- NiY$_2$SiO$_6$ in I4$_1$/acd, tetragonal: r2SCAN+U formation energy per atom -3.2 eV per atom
- PtCo$_7$ in Fmm2, orthorhombic: DFT (r2SCAN) formation energy per atom 0.0 eV per atom
- MnCoIrSi in F-43m: r2SCAN+rVV10 formation energy per atom -0.6 eV per atom
- Mn$_2$Rb$_7$I$_{11}$ in C2/c, monoclinic: r2SCAN+U formation energy per atom -1.4 eV per atom
- Ta6Co6Si in R-3m: DFT-PBEsol formation energy per atom -0.4 eV per atom
- Fe$_2$BaGeSe$_6$ in P1, triclinic: r2SCAN+rVV10 formation energy per atom -0.8 eV per atom
- Ti$_3$Mn$_2$N$_5$ in P4/mmm, tetragonal: r2SCAN+U formation energy per atom -1.1 eV per atom
- Co$_2$ClF$_3$ in C2/m, monoclinic: r2SCAN+U+rVV10 formation energy per atom -2.0 eV per atom
- FeMnF$_6$ in P2$_1$/c, monoclinic: r2SCAN+U formation energy per atom -2.7 eV per atom
- LiK$_2$CsGe$_4$ in Pnma, orthorhombic: HSEsol formation energy per atom -0.3 eV per atom
- VSr$_2$O$_4$F in P2$_1$/c, monoclinic: DFT (r2SCAN) formation energy per atom -3.3 eV per atom
- Pd$_2$NpSb in Cmcm, orthorhombic: r2SCAN+rVV10 formation energy per atom -0.7 eV per atom
- Fe$_2$MgSr in I4/mmm, tetragonal: DFT (r2SCAN) formation energy per atom 0.0 eV per atom
- Cu$_5$Te$_2$F in P-3m1, trigonal: r2SCAN+rVV10 formation energy per atom -0.3 eV per atom
- Ta$_2$MgN$_4$ in I-42d, tetragonal: DFT (r2SCAN) formation energy per atom -1.3 eV per atom
- Zn$_2$O in P2$_1$, monoclinic: DFT (r2SCAN) formation energy per atom -1.1 eV per atom
- Ba2FeRh4B4 in Fmmm: DFT (r2SCAN) formation energy per atom -0.4 eV per atom
- manganese(III) oxide in C2/c, monoclinic: r2SCAN+U formation energy per atom -1.9 eV per atom [measured: Mn2O3 (phase not stated): formation enthalpy = -971 kJ/mol (298 K)]
- IrHfAg$_2$O$_5$ in Cmc2$_1$, orthorhombic: DFT (r2SCAN) formation energy per atom -1.6 eV per atom
- Ti$_6$ThN$_2$ in P2$_1$2$_1$2, orthorhombic, no spin: DFT (r2SCAN) formation energy per atom -0.9 eV per atom
- MnN$_2$ in Pa-3, cubic: DFT (r2SCAN) formation energy per atom -0.2 eV per atom
- Ni3HfO5 in P21/c: r2SCAN+U formation energy per atom -2.1 eV per atom
- CuLa$_2$SiN$_4$ in P-1, triclinic, no spin: DFT (r2SCAN) formation energy per atom -1.1 eV per atom
- Sr5GeAs2 in Pna21, no spin: DFT (r2SCAN) formation energy per atom -1.1 eV per atom